Calculations on In on Al's site near the interface of amorphous Al2O3 on amorphous InGaZn4O7 (0.9 Å into the amorphous Al2O3 from interface 1, at a site bonded to 4 O) with HSE06 (remark: one site in one model; the glass itself may hold the carrier; not converged with the cell's size; this method missed its lab check; includes rebonding) yield a vertical level above valence band of amorphous InGaZn4O7 (charge +1 to 0) of 2.41 eV, a relaxation energy after the vertical transition (charge +1 to 0) of 2.07 eV and a mass-weighted displacement ΔQ between the charge states (+1/0) of 16.4 amu^½ Å.